First-principles data

Within MACE-MPA-0 (machine-learned potential), fergusonite DyNbO$_4$ is found to have a formation energy of -3.30 eV per atom.

Within r2SCAN, LaPS (space group #62) is found to have a formation energy of -1.91 eV per atom.

Within HSE06, Sc$_2$S (space group #194) (remark: doubtful: it includes the strain energy of another functional's geometry) is found to have a formation energy of -1.29 eV per atom.

Within MACE-MPA-0 (machine-learned potential), Ti$_2$Ag$_3$AuGa$_2$ (space group #99) is found to have a formation energy of -0.08 eV per atom.

Within r²SCAN+D3(BJ)-ATM, Mg2Cd2Se3Te (space group R3m) (remark: doubtful: it includes the strain energy of another functional's geometry) is found to have a formation energy of -1.01 eV per atom.

Within MACE-MPA-0 (machine-learned potential), RhNiP (space group #129) is found to have a formation energy of -0.66 eV per atom.

Within PBEsol, Sc$_2$HfO$_5$ (space group #63) is found to have a formation energy of -3.66 eV per atom.

Within SCAN, SrBi$_2$HfS$_4$O$_2$ (space group #1) (remark: doubtful: it includes the strain energy of another functional's geometry) is found to have a formation energy of -1.59 eV per atom.